formula	symmetry	case	method	surface energy [J/m²]
MnCuKS2	I-4m2, tetragonal	(1 0 0) surface, 7.8 Å slab	MACE-MPA-0 (machine-learned potential)	0.37
Pb2TeS	P4/mmm, tetragonal	(1 1 0) surface, 6.3 Å slab	DFT-PBEsol	0.13